## m-HfO2, Sc–Cu complex (Sc_Hf–Cu_i), μ_tot(q = +1) = 1 μB, μ_tot(q = 0) = 0 μB
HISS results
remark: the host also self-traps holes; such values missed their lab check
E_em for hole capture at q = 0 (vertical, if radiative): 1.59 eV
Franck-Condon photoionization energy for hole release from charge +1: 4.91 eV